Calculated properties

According to MACE-MPA-0 (machine-learned potential), V3MoSi2 (vanadium molybdenum silicide) in Fmm2, orthorhombic has a ΔEf of -0.41 eV per atom.

At the PBEsol+DMFT level, LuCo2Ge2 in Fmmm shows a maximum long-time d-shell magnetic moment in the paramagnetic phase of 0.167 μB, a largest instantaneous d-electron local moment of 1.401 μB and a quasiparticle mass renormalisation of 1.319.

At the DFT (PBEsol) level, Pd5Au2Cu intermetallic in I4/mmm, tetragonal (remark: without LO-TO splitting) shows a highest Γ-point phonon frequency of 231 cm-1.

At the r2SCAN meta-GGA level, CuPt-ordered GaAlAs2 in R3m, rhombohedral (at 0.5 gigapascals) shows a calculated minimum direct energy gap of 1.366 eV.

At the HISS+SOC level, Sc2HfInC (scandium hafnium indium carbide) in P4/mmm, tetragonal shows a calculated energy band gap of 0.00 eV.

At the r2SCAN meta-GGA level, SrYAgS3 (strontium yttrium silver sulfide) in Cmcm, orthorhombic shows a mean atomic volume of 23.1 Å³/atom.

According to r2SCAN meta-GGA, Sc3Ir2Tl in P4/mmm has a lattice parameter a of 3.143 Å, a cell length c of 11.49 Å, a calculated density of 10.59 g/cm^3, an average nearest-neighbour interatomic distance of 2.828 Å and a mean separation ⟨d⟩ between iridium and its 8 closest neighbors of 2.780 Å.

According to PET-MAD-S 1.6 (machine-learned potential), Mg2ZnSSe2 in P3m1, trigonal (fixed Cd2ZnSSe2 cell) (remark: without LO-TO splitting) has a highest Γ-point phonon frequency of 354 cm-1.

At the DFT (PBEsol) level, Sr2CdSb2 (strontium cadmium antimonide) in Cmc21, orthorhombic (-1% [001] uniaxial strain) shows a lowest Γ-point phonon frequency excluding acoustic modes (imaginary reported as negative) of 51.00 cm-1.

According to TASK, KPN2 in Fd-3m, cubic (remark: doubtful) has a mh* (harmonic average over directions) of 0.622 mₑ.

According to r2SCAN+rVV10, Sn2Ge2STe2Se in Pm has a lattice parameter a of 4.725 Å, a lattice parameter b of 4.056 Å, a cell length c of 11.45 Å, a calculated density of 5.670 g/cm^3, an average nearest-neighbour interatomic distance of 2.652 Å and an interaxial angle β in the conventional cell of 90.76 deg.

According to r2SCAN meta-GGA, La3YCo4 intermetallic in Imm2, orthorhombic has a net spin moment of 0.28 μ_B/atom.

At the rVV10 level, CaMgSbCl in R-3m, rhombohedral shows a ΔEf of -1.42 eV per atom.

At the PET-MAD-S 1.6 (machine-learned potential) level, Sr2Ca2Mg2P2BiSb in Cm, monoclinic shows a S-wave velocity of the polycrystalline material of 2.511 km s⁻¹ and a Debye temperature from elastic wave velocities of 270.0 K.

According to r2SCAN meta-GGA, PbSnS2 (lead tin sulfide) in C2/m, monoclinic has a mean atomic volume of 25.6 Å³/atom.

According to DFT (PBEsol), barium selenite in P21/m, monoclinic has a mean atomic volume of 17.0 Å³/atom.